formula	system	functional	remark	free-surface segregation energy from an interstitial site in bulk TiSi2 (negative if bound) (solute on the AlN fracture surface) [eV]
interstitial H at the coincidence interface of C54 TiSi2(001) with N-terminated wurtzite AlN(000-1)	interfacial area of 0.79 nm² per solute, 4:9 surface-cell matching, rotated 0.1°, strains of 2.5% and 1.9% applied to AlN, a the shortest and c the longest lattice axis	r2SCAN meta-GGA	not checked against measurements; an idealized interface, with no sites tried inside the AlN; on the faces it's nearly two separate defects; the conductor would break within itself first; the fracture surfaces are metastable; includes a transfer of charge that parted faces wouldn't have	-2.95